Simulation summary

crystal & system & theory & remark & result \\
\hline
(001)-oriented monoclinic HfO2 with an aminated surface of 3.8 NH2 bridges and 3.8 OH bridges per nm² & reaction O-H* + MoO2Cl2 → O-MoO2Cl* + HCl at a full inhibitor layer of aniline (bound by aniline + NH2* → C6H6N* + NH3; 3.8 per nm²), 1.06 nm² cell & optB88-vdW//r2SCAN+rVV10 & not checked against measurements; from a constrained structure, not a true saddle; the slab has a lower form & transition-state energy relative to the separated reactants 1.13 eV; ΔE‡ (from the adsorbed state) 1.77 eV; change in transition-state energy on inhibition, inhibited minus uninhibited, most favourable site on each surface 1.83 eV \\
clean Ru(0001) surface & reaction [C7H7N]H* + Hf(NMe2)4 → [C7H7N]Hf(NMe2)3* + HNMe2 (Hf(NMe2)4 = tetrakis(dimethylamido)hafnium) at a full inhibitor layer of p-toluidine (bound by toluidine → C7H8N* + ½ H2; 1.9 per nm²), 1.57 nm² cell & r2SCAN+rVV10 & - & shorter of the two H-N distances involved in the reaction at the transition state 1.20 Å; longer reacting H-N distance at the transition state 1.42 Å; shorter of the two Hf-N distances involved in the reaction at the transition state 2.19 Å; longer reacting Hf-N distance at the transition state 3.76 Å \\
amorphous SiO2 with 4.1 OH per 100 Å² of surface & tricarbonyl(trimethylenemethane)ruthenium adsorbed on a full inhibitor layer of (dimethylamino)dimethyl(octyl)silane (bound by SiMe2(nOct)(NMe2) + H* → SiC10H23* + C2H7N; 2.8 per nm²), less one molecule per cell,, 1.45 nm² cell & transition-state theory on optB88-vdW//r2SCAN+rVV10 & not checked against measurements; one patch of a glass that a learned potential made; the reference layer relaxed to a lower form; the slab has a lower form; with estimated vibrations & activation energy of non-dissociative desorption at 250 °C (Arrhenius) 0.84 eV; log10 k_des (k_des in s⁻¹) for desorption of the intact molecule at 150 °C 7.6; log10 k_des (k_des in s⁻¹) for desorption of the intact molecule at 250 °C 9.5; log10 k_des (k_des in s⁻¹) for desorption of the intact molecule at 350 °C 10.8 \\
clean Cu(100) surface & reaction MoCl5 → MoCl4* + Cl* at a full inhibitor layer of butanethiol (bound by BuSH → C4H9S* + ½ H2; 5.9 per nm²), 1.01 nm² cell & r2SCAN+rVV10 & an unconfirmed saddle & Bader charge of the reacting Cu atom at the transition state 0.20 e; Bader charge of the reacting Mo atom at the transition state 1.85 e; Bader charge of the reacting Cl atom at the transition state -0.70 e \\